Computed values

At the r2SCAN meta-GGA level, PuSe (Pm-3m) (remark: doubtful; without LO-TO splitting) shows a top optical phonon of 113 cm-1.

At the SevenNet-0 (machine-learned potential) level, Hf₇O₁₆Zn₂ (R3̄) (remark: without LO-TO splitting) shows a top optical phonon of 762 cm-1.

According to DFT (PBEsol), La₈P₂SSeTe₄ (C2/m) (remark: without LO-TO splitting) has a top optical phonon of 265 cm-1.

At the DFT (PBEsol) level, AgAlGeSe4 (I-4) (remark: without LO-TO splitting) shows a top optical phonon of 355 cm-1.

According to MACE-MPA-0+D3(BJ) (machine-learned potential), Ba₂BiO₆Ta (Amm2) (remark: without LO-TO splitting) has a top optical phonon of 753 cm-1.

At the SevenNet-0 (machine-learned potential) level, Ag₇Pb₃ (C2/m) (remark: without LO-TO splitting) shows a top optical phonon of 108 cm-1.

At the PET-OMat-S (machine-learned potential) level, CoMo₅W₂ (Pmmm) (remark: without LO-TO splitting) shows a top optical phonon of 253 cm-1.

At the MACE-MPA-0 (machine-learned potential) level, Er₃GaO (Pm3̄m) (remark: without LO-TO splitting) shows a top optical phonon of 345 cm-1.

According to PET-OMat-S (machine-learned potential), Cr₅Mn (Cmmm) (remark: without LO-TO splitting) has a top optical phonon of 314 cm-1.

At the r2SCAN meta-GGA level, CoNi5 (P-62m) (remark: without LO-TO splitting) shows a top optical phonon of 290 cm-1.

At the PET-OMat-S (machine-learned potential) level, Ir₂NpSi₂ (P4/nmm) ([001] axis strained uniaxially by +0.75%) (remark: not the ground state; without LO-TO splitting) shows a top optical phonon of 431 cm-1.

At the PET-OMat-S (machine-learned potential) level, AsIn₂Mg₄N₈P (Pm) (remark: without LO-TO splitting) shows a top optical phonon of 848 cm-1.

According to r2SCAN meta-GGA, Ta5Ti3 (Im-3m) (on the lattice of Ta5W3) (remark: without LO-TO splitting) has a top optical phonon of 228 cm-1.

At the PET-OMat-S (machine-learned potential) level, Co₃Ni₂Pd (Amm2) (remark: without LO-TO splitting) shows a top optical phonon of 271 cm-1.

At the MACE-MPA-0 (machine-learned potential) level, GeO₃Zr (R3m) (remark: without LO-TO splitting) shows a top optical phonon of 580 cm-1.

According to DFT (PBEsol), AgFeIr₂ (Fm3̄m) (remark: without LO-TO splitting) has a top optical phonon of 227 cm-1.